When an O atom (bonded to 4 Zn; 3.74 Å from the defect) at an O vacancy (charge +2; the missing O was bonded to 1 Ga and 2 Zn; nearest metals Ga at 2.4 Å, Zn at 2.7 Å, Zn at 2.7 Å, Zn at 2.7 Å and Zn at 2.8 Å) in amorphous Ga-Zn oxide (Ga:Zn = 1:5) is calculated with HSE06 on r2SCAN geometries (remark: such values missed their lab check; a learned potential made the glass), the C_Q(¹⁷O) is 1.41 MHz.